Simulation summary

[HSE06 on r²SCAN+rVV10 geometries] wurtzite GaN with Mg on 16.7% of the cation sites and Si on 16.7% of the cation sites, (0001) film at +2% biaxial strain, one quasi-random Ga32Mg8Si8N48 cell (remark: this method missed its lab check): computed band gap (counting any defect levels) = 2.9 eV
[HSE06 on r²SCAN+rVV10 geometries] t-phase ZrO2 (P42/nmc) with 6.25% In (cation-site basis) and 1.56% compensating O vacancies (O-site basis), stress-free, one quasi-random Zr30In2O63 cell (remark: not checked against measurements): computed band gap (counting any defect levels) = 5.2 eV
[HSE06 on r²SCAN+rVV10 geometries] wurtzite AlN co-doped with Mg (16.7% of cation sites) and Ti (16.7% of cation sites), stress-free, one quasi-random Al32Mg8Ti8N48 cell, lowest unconstrained path found for polarization reversal in 48 formula units: computed band gap (at the transition state) = 2.9 eV
[HSE06 on r²SCAN+rVV10 geometries] non-polar orthorhombic (Pbcn) HfO2 with Y on 6.25% of the cation sites, compensating vacancies on 1.56% of the O sites and uncompensated vacancies on 3.12% of the O sites, stress-free, one quasi-random Hf30Y2O61 cell (remark: not checked against measurements; an electronic state is unsure): computed band gap (counting any defect levels) = 1.4 eV
[HSE06 on r²SCAN+rVV10 geometries] wurtzite AlN with Mg on 8.33% of the cation sites and Hf on 8.33% of the cation sites, stress-free, one quasi-random Al40Mg4Hf4N48 cell (remark: this method missed its lab check): computed band gap (counting any defect levels) = 4.0 eV
[HSE06 on r²SCAN+rVV10 geometries] zinc blende AlN doped with 66.7% Sc on the cation sites, stress-free, one quasi-random Sc32Al16N48 cell (remark: this method missed its lab check): computed band gap (counting any defect levels) = 3.6 eV
[HSE06 on r²SCAN+rVV10 geometries] ZrO2, polar orthorhombic phase (Pca21), clamped to the polar phase's (001) plane at +1% biaxial strain, in its own lowest orientation (remark: not checked against measurements): computed band gap = 5.5 eV
[optB88-vdW//rev-vdW-DF2] Nb4O5 (P42/nmc) (remark: open d shells are described poorly without a U; on a k-mesh that can miss the band edges): computed band gap = 0.0 eV
[LDA] cation-deficient wurtzite Al0.67Sc0.33N with 2.08% of cation sites vacant to compensate O on 6.25% of anion sites, stress-free, one quasi-random Al31Sc16N45O3 cell (remark: the same calculation in HSE06 missed its lab check): computed band gap (counting any defect levels) = 3.0 eV
[HSE06] tetragonal (P42/nmc) ZrO2 supercell with 6.25 Sr atoms per 100 cation sites and 3.12 compensating vacancies per 100 O sites, with the dopants filling consecutive cation planes stacked along [001] of the polar phase, stress-free, Zr30Sr2O62 cell (remark: not checked against measurements; the tetragonal cell is distorted, and is tetragonal only on average): computed band gap (counting any defect levels) = 5.4 eV
[HSE06] Hf0.5Zr0.5O2 with the monoclinic P21/c structure, Zn acceptors on 3.12% of the cation sublattice, O-site vacancies (1.56%) providing charge compensation, stress-free, one quasi-random Zr16Hf15ZnO63 cell (remark: not checked against measurements): computed band gap (counting any defect levels) = 5.4 eV
[LDA] wurtzite AlN co-doped with Li (4.17% of cation sites) and Si (8.33% of cation sites), stress-free, one quasi-random Al42Si4Li2N48 cell (remark: the same calculation in HSE06 missed its lab check): computed band gap (counting any defect levels) = 3.5 eV
[r²SCAN+rVV10] Pca2₁ ZrO2 with 3.12% Ba on cation sites, compensated by vacancies on 1.56% of O sites, (001) film at 0% biaxial strain, one quasi-random Zr31BaO63 cell (remark: not checked against measurements): computed band gap (counting any defect levels) = 4.2 eV
[r2SCAN] tetragonal (P42/nmc) ZrO2 with Sn on 25% of the cation sites, stress-free, one quasi-random Zr24Sn8O64 cell (remark: not checked against measurements; the tetragonal cell is distorted, and is tetragonal only on average): computed band gap (counting any defect levels) = 4.0 eV
[HSE06 on r²SCAN+rVV10 geometries] ZrO2 with the monoclinic P21/c structure, Mn acceptors on 9.38% of the cation sublattice, O-site vacancies (4.69%) providing charge compensation, stress-free, one quasi-random Zr29Mn3O61 cell (remark: not checked against measurements): computed band gap (counting any defect levels) = 3.2 eV
[HSE06] monoclinic (P21/c) Hf0.5Zr0.5O2 with Sr on 9.38% of the cation sites and compensating vacancies on 4.69% of the O sites, stress-free, one quasi-random Zr15Hf14Sr3O61 cell (remark: not checked against measurements): computed band gap (counting any defect levels) = 5.1 eV
[DD-PBE0 on r²SCAN+rVV10 geometries] SrHfO3 (perovskite, 8 f.u.) with Hf-for-Sr substitution (×1) and Sr vacancy (×1), lowest arrangement found, stress-free, space group Pmm2 (remark: not checked against measurements): computed band gap = 6.2 eV
[HSE06] tetragonal (P42/nmc) ZrO2 supercell with 12.5 Y atoms per 100 cation sites and 3.12 compensating vacancies per 100 O sites, with the dopants filling consecutive cation planes stacked along [001] of the polar phase, stress-free, Zr28Y4O62 cell (remark: not checked against measurements; the tetragonal cell is distorted, and is tetragonal only on average): computed band gap (counting any defect levels) = 5.6 eV
[DD-PBE0 on r²SCAN+rVV10 geometries] Ruddlesden–Popper (RP) compound Ba2ZrO4, (001) film at -2% biaxial strain, space group I4/mmm (remark: not checked against measurements): computed band gap = 5.2 eV
[PBEsol] Hf0.5Zr0.5O2 in the orthorhombic Pbcn structure with 6.25% Ce substitution on the cation sublattice, clamped to the polar phase's (001) plane at -3% biaxial strain, in its own lowest orientation, one quasi-random Hf15Zr15Ce2O64 cell (remark: not checked against measurements): computed band gap (counting any defect levels) = 2.3 eV
[PBEsol] wurtzite AlN co-doped with Zn (16.7% of cation sites) and Ti (16.7% of cation sites), (0001) film at +3% biaxial strain, one quasi-random Al32Zn8Ti8N48 cell (remark: the same calculation in HSE06 missed its lab check): computed band gap (counting any defect levels) = 1.3 eV
[PBEsol] layered hexagonal AlN doped with 12.5 cat% Sc, held flat, stress-free, one quasi-random Al42Sc6N48 cell (remark: the same calculation in HSE06 missed its lab check): computed band gap (counting any defect levels) = 2.5 eV
[HSE06] orthorhombic Pca2_1 HfO2 with La and Al on 6.25% and 6.25% of the cation sites and compensating V_O on 3.12% of the O sites, stress-free, one quasi-random Hf28La2Al2O62 cell (remark: not checked against measurements; the polar phase is strongly distorted): computed band gap (counting any defect levels) = 5.4 eV
[HSE06] wurtzite Zn0.67Mg0.33O doped with Hf (2.08% of cation sites), charge-compensated by cation vacancies (2.08% of cation sites), stress-free, one quasi-random Zn30Mg16HfO48 cell (remark: this method missed its lab check): computed band gap (counting any defect levels) = 3.0 eV
[DD-PBE0 on r²SCAN+rVV10 geometries] perovskite SrTiO3 with 1 La for Sr and 1 Al for Ti in 4 formula units, lowest arrangement found, stress-free, space group P2 (remark: not checked against measurements): computed band gap = 3.6 eV
[HSE06 on r²SCAN+rVV10 geometries] Ruddlesden-Popper Sr2TiO4 with 2 Sn for Ti in 4 formula units, lowest arrangement found, stress-free, space group Cmmm (remark: not checked against measurements; its symmetry isn't settled): computed band gap = 5.0 eV
[HSE06 on r²SCAN+rVV10 geometries] zinc blende AlN doped with 8.33% Dy on the cation sites, stress-free, one quasi-random Al44Dy4N48 cell (remark: this method missed its lab check; 4f levels left out): computed band gap (counting any defect levels) = 4.2 eV
[HSE06 on r²SCAN+rVV10 geometries] zb-GaN:Ca,Si with Ca on 25% and Si on 25% of cation sites, stress-free, one quasi-random Ga24Ca12Si12N48 cell (remark: this method missed its lab check): computed band gap (counting any defect levels) = 2.3 eV
[LDA] rs-AlN with 8.33 cation% Zn and 4.17 cation% V, stress-free, one quasi-random Al42Zn4V2N48 cell (remark: the same calculation in HSE06 missed its lab check): computed band gap (counting any defect levels) = 0.2 eV
[r²SCAN+rVV10] antipolar orthorhombic (Pbca) Hf0.5Zr0.5O2 with Sc on 6.25% of the cation sites and compensating vacancies on 1.56% of the O sites, clamped to the polar phase's (111) plane at -3% biaxial strain, in its own lowest orientation, one quasi-random Hf15Zr15Sc2O63 cell (remark: not checked against measurements): computed band gap (counting any defect levels) = 3.9 eV
[HSE06 on r²SCAN+rVV10 geometries] Hf0.5Zr0.5O2 with the monoclinic P21/c structure, Al acceptors on 6.25% of the cation sublattice, O-site vacancies (1.56%) providing charge compensation, clamped to the polar phase's (001) plane at +2% biaxial strain, in its own lowest orientation, one quasi-random Hf15Zr15Al2O63 cell (remark: not checked against measurements): computed band gap (counting any defect levels) = 5.4 eV
[PBEsol] tetragonal (P42/nmc) HfO2 with In on 3.12% of the cation sites and Nb on 3.12% of the cation sites, stress-free, one quasi-random Hf30InNbO64 cell (remark: not checked against measurements): computed band gap (counting any defect levels) = 3.4 eV